Computed values

Within harmonic transition-state theory on rev-vdW-DF2, the decomposition of CH3CH(CH3)O* into CH3CH(CH2)O* and H* over Si/Ti-terminated TiSi2(131) in the C54 phase (lattice constants ordered a < b < c) (remark: this method missed its lab check on barriers) is found to have a log10 of the forward rate constant in s⁻¹ (200 °C) of -0.4, a log10 of the forward rate constant in s⁻¹ (300 °C) of 1.7, a log10 of the forward rate constant in s⁻¹ (400 °C) of 3.2 and a log10 of the backward rate constant in s⁻¹ (300 °C, per site at unit coverages) of 3.3.
Within r2SCAN, an Hf atom dissolved interstitially in amorphous Ir45Ta55 (starting positions at the largest voids, after relaxation, mean over sites) (remark: not checked against measurements; a learned potential made the glass) is found to have a solution energy (against bulk Hf) of 0.33 eV and a solution energy at the easiest hop's saddle (against bulk Hf) of 1.87 eV.
Within r²SCAN+rVV10//rev-vdW-DF2, Ir(100) with adsorbed SiOC(CH3)(CHC(CH3)(O)) (remark: the same calculation in rev-vdW-DF2 missed its lab check) is found to have a formation energy (against CH4(g), H2O(g), SiH4(g) and H2(g)) of 1.53 eV.
Within B3LYP-D4/C-PCM, the third stable intermediate on the aqueous HF pathway for Ge-O bond breaking in Ge(OGeH3)2(OH)-OGeH3 as a cluster model of GeO2 (3 further explicit waters, etchant at 1 mol/L, associative path; at this point: adduct) is found to have a Ge-O distance (bond to the leaving group) of 1.988 Å, a Ge-F distance (new bond) of 1.854 Å and an angle between the new bond and the bond to the leaving group of 177 degrees.
Within r2SCAN, P-4m2 Si3Ge with 1.9×10²⁰ N atoms/cm³ occupying 1.56% of the Ge positions (ordered alloy, periodic array of neutral dopants, at the undoped r2SCAN lattice, site symmetry m) (remark: not checked against measurements; another form is close in energy, and other methods may prefer it) is found to have a mean linear lattice strain if the cell were freed of -0.133 %, a lattice strain along c if the cell were freed of -0.122 %, a lattice strain perpendicular to c if the cell were freed of -0.138 %, a linear lattice strain per dopant density of -7.04 Å³ and a computed change in the band gap from the dopants' lattice strain alone of -0.010 eV.
Within PBEsol, Co (cobalt metal) (space group P63/mmc, No. 194) (fully relaxed (11-22)[11-2-3] shear deformation) is found to have a shortest Co-Co distance (among the unstrained crystal's neighbours, at the highest stress) of 2.36 Å and a longest Co-Co distance (among the unstrained crystal's neighbours, at the highest stress) of 2.64 Å.
Within r²SCAN+rVV10, the band of the C-C stretch of CH bonded to two C and Hf (mixed with the bend of CH bonded to two C and Hf; C-C stretch of CH3 bonded to C; the highest in wavenumber of 4 such; one mode per cell) at the reacting site after the step O-H* + Hf(MeCp)2Me(OMe) → O-Hf(MeCp)2(OMe)* + CH4 on hydroxylated α-Al2O3(0001), with 15.3 bridging OH per nm² (1.4 nm² cell) (remark: the product may have lower forms) is found to have a mean length of the stretching bonds of 1.413 Å, a Cartesian force constant between the bond's two atoms (along the bond) of 29.2 eV/Å² and a share of the named motion in the band of 46 %.
gaseous Hguan (name: N,N'-diisopropyl-N'',N''-dimethylguanidine) was studied in G0W0@ωB97X-D3(BJ)//ωB97X-D3(BJ), where its binding energy of occupied level 1 (counted from the highest, with levels of like energy grouped) equals 8.2 eV, its binding energy of occupied level 2 (counted from the highest, with levels of like energy grouped) equals 8.8 eV, its binding energy of occupied level 3 (counted from the highest, with levels of like energy grouped) equals 9.1 eV, its binding energy of occupied level 4 (counted from the highest, with levels of like energy grouped) equals 11.3 eV, its binding energy of occupied level 5 (counted from the highest, with levels of like energy grouped) equals 12.2 eV and its binding energy of occupied level 6 (counted from the highest, with levels of like energy grouped) equals 12.5 eV.
Within PBEsol, the cobalt impurity atom on the (111) facet of Pt (platinum) (space group Fm-3m, No. 225) (unreconstructed stepped (332) surface, 12.8 Å wide terraces, close-packed B steps with triangular microfacets, one first-layer Pt at the step bottom replaced by Co every 8.3 Å along the step) (remark: converged only to about 0.04 eV) is found to have a change in the work function from the clean surface's of 0.07 eV.
CoCp2 adsorbed on Si(110), with one H on each top Si atom (molecular adsorption, coverage 0.80 nm⁻²) was studied in r²SCAN+rVV10 (remark: not checked against measurements), where its adsorption energy (negative if bound) equals -0.41 eV.
Within RPBE//rev-vdW-DF2, the reaction Al(N(CH3)2)3* → Al(N(CH3)2)2* + N(CH3)2* on Al/Sc-terminated Al3Sc(111) precovered with 15.3 Al per nm² (in-plane cell area 2.03 nm²) (remark: the surface itself rearranges; the layer rearranges into a higher form than its reference, and a lower one may exist) is found to have an activation barrier from the adsorbed reactant of 0.77 eV, an energy of the transition state relative to the gas-phase reactant of -0.23 eV and an energy of the transition state less that on the clean surface, both relative to the gas of -0.48 eV.
the pre-reaction complex of the gas-phase protolysis SiCl(CH3)2(OH) + H2O → SiCl(CH3)(OH)2 + CH4 (spin singlet) was studied in ωB97M-V//ωB97X-D3(BJ) (remark: not checked against measurements), where its enthalpy at 298 K relative to the separated reactants equals -27.2 kJ/mol.
An O atom (bonded to 3 Zr at 2.00 to 2.58 Å; 2.4 Å from the defect's centre; 5.4 Å into the amorphous ZrO2 from the other interface) at interstitial H (charge -1; 5.2 Å into the amorphous ZrO2 from the interface) in a stack of a-ZrO2/a-Al2O3 stack was studied in PBEsol ΔSCF on HSE06 geometries (remark: atoms' shifts narrowly missed their lab check; one small model of the interface; includes a wider rearrangement of the stack), where its core-level O 1s binding-energy shift (relative to the mean line inside the amorphous ZrO2 without the defect) equals -0.47 eV, its initial-state part of the O 1s shift (relative to the mean line inside the amorphous ZrO2 without the defect) equals -0.32 eV and its final-state (screening) part of the O 1s shift (relative to the mean line inside the amorphous ZrO2 without the defect) equals -0.15 eV.
Within binary-encounter-Bethe (BEB) theory on G0W0 levels//ωB97X-D3(BJ), gaseous ZrCp(NMe2)3 (name: (cyclopentadienyl)tris(dimethylamido)zirconium) (remark: not checked against measurements) is found to have a total electron-impact ionization cross section at 50 eV of 42.6 Å², a total electron-impact ionization cross section at 70 eV of 44.6 Å², a total electron-impact ionization cross section at 100 eV of 43.1 Å², a total electron-impact ionization cross section at 200 eV of 33.8 Å², a total electron-impact ionization cross section at 500 eV of 19.7 Å² and a total electron-impact ionization cross section at 1000 eV of 11.9 Å².
Within HSE06, an O vacancy complexed with added fluorine near the interface of a Si4O5N2 film with its Si(001) substrate (1.5 Å from interface 1 on the amorphous Si4O5N2 side) (remark: one site in one model; the passivant doesn't stay bonded at the defect; not checked against measurements) is found to have a binding energy (positive if bound) relative to interstitial F 4.7 Å into the amorphous Si4O5N2 (Fermi level at the CBM of Si) of 0.34 eV.
Within PBEsol ΔSCF on r²SCAN geometries, a Li–Zn defect pair (Li(i)–Zn(Ga)) in hexagonal gallium mononitride (charge 0, atom: Li with 5 N at 1.93 to 2.50 Å, 1 Zn at 2.24 Å and 5 Ga at 2.32 to 2.50 Å, part of the defect) (remark: such values missed their lab check, which had only other elements) is found to have a core-level Li 1s binding-energy shift (relative to Li on Ga's site at charge -2) of 3.20 eV.
Within PBEsol, Pt segregated at the Σ3 (112)[1-10] symmetric tilt grain boundary in fcc Cu (A = 0.63 nm² per solute) (remark: the same calculation in r2SCAN missed its lab check) is found to have a segregation energy from a substitutional site in bulk Cu (negative if bound) (most stable site) of -0.14 eV.
Cu diffusion along the coincidence interface of Ru(0001) with Ti(0001) (16:13 surface cells in registry, relative rotation 13.9°, titanium strained by 2.2% and 2.2%) was studied in r2SCAN (remark: this method missed its lab check; an idealized interface; metastable, as the host can rebuild around the defect), where its activation energy including any defect formation (along [2-1-10]) equals 1.91 eV, its activation energy including any defect formation (along [01-10]) equals 1.91 eV, its activation energy in the easiest direction minus the bulk's equals -2.84 eV and its activation energy in the easiest direction minus the bulk's, plus the segregation energy equals -3.44 eV.
Within HSE06 on r²SCAN+rVV10 geometries, anatase TiO2 with 1 In for Ti and 1 Sb for Ti in 16 formula units (lowest arrangement found, stress-free) (remark: the same calculation in r2SCAN+rVV10 missed its lab check; the rutile cell can't hold a distortion that may lower it; these methods wrongly put other TiO2 phases below rutile) is found to have an energy relative to the rutile phase of -55.7 meV per formula unit.
gaseous RhH(MeCp)(CH3) was studied in ωB97X-D3(BJ), where its dipole moment equals 2.37 D.
A H–Mg defect pair (H(i)–Mg(Hf)) in monoclinic hafnium(IV) oxide (space group P21/c, No. 14) (N↑ − N↓ equivalent to 1 μB at q = -2 and 0 μB at q = -3, higher-lying local minimum at q = -2) was studied in r2SCAN (remark: one charge is never the lowest (negative U); the pair isn't bound at some charges; one vibration describes it poorly; such values missed their lab check), where its Huang Rhys factor (charge -2, from the geometry of charge -3) equals 20, its effective phonon energy (charge -2, along the -2/-3 configuration coordinate) equals 83 meV and its effective phonon energy (charge -3, along the -2/-3 configuration coordinate) equals 46 meV.
A Ga atom (bonded to 4 O at 1.82 to 1.89 Å) (the higher in coupling of 2 such) in amorphous mixed oxide of indium, gallium and zinc in the atomic proportions 2:1:3 (quenched, defect-free, sample ID 3) was studied in LAK on r²SCAN geometries (remark: such values missed their lab check; a learned potential made the glass), where its quadrupole coupling C_Q of ⁷¹Ga equals -11.7 MHz.
Within ωB97X-D3(BJ), the transition state of the gas-phase protolysis Al(CH3CH(CH3)O)(CH3)2 + CH3OH → Al(CH3CH(CH3)O)(CH3O)(CH3) + CH4 (on the singlet potential energy surface) is found to have a Al-C distance (breaking bond) of 2.12 Å, a Al-C Mayer bond order (breaking bond) of 0.67, a H-O distance (breaking bond) of 1.20 Å, a H-O Mayer bond order (breaking bond) of 0.45, a Al-O distance (forming bond) of 1.86 Å and a Al-O Mayer bond order (forming bond) of 0.65.
Within PBEsol, polar orthorhombic (Pca21) Hf0.5Zr0.5O2 with La on 12.5% of the cation sites, Ti on 6.25% of the cation sites and compensating vacancies on 3.12% of the O sites (stress-free, one quasi-random Hf13Zr13La4Ti2O62 cell, single domain, axis 1 the long one and 3 along the polarization as counted from fluorite) (remark: not checked against measurements; functionals disagree widely) is found to have a piezoelectric constant e33 of -0.02 C/m².